compound & symmetry & system & method & result \\
\hline
AcOCl & P4/nmm & at 600 K & r²SCAN & lattice thermal conductivity within one 100 nm grain (a) 2.9 W/(m K); lattice thermal conductivity within one 100 nm grain (b) 2.9 W/(m K); lattice thermal conductivity within one 100 nm grain (c) 0.88 W/(m K) \\
CuBSe2 & Pna21 & - & r²SCAN & isochoric specific heat at 298 K 0.366 J/(g K) \\
Ba3Y4O9 & R32 & electrons & HSE06 + SOC & Seebeck coefficient at 600 K (doping 1e+18 per cm³) -598 μV/K; Seebeck coefficient at 600 K (doping 1e+19 per cm³) -403 μV/K; Seebeck coefficient at 600 K (doping 1e+20 per cm³) -228 μV/K; Seebeck coefficient at 600 K (doping 1e+21 per cm³) -108 μV/K \\
Ag2CdS4Si & Pmn21, No. 31 & p-type carriers & HSE06 + SOC & highest power factor over relaxation time (300 K) 6.5 ×10¹⁰ W/(m K² s); highest power factor over relaxation time (600 K) 18 ×10¹⁰ W/(m K² s); highest power factor over relaxation time (900 K) 27 ×10¹⁰ W/(m K² s) \\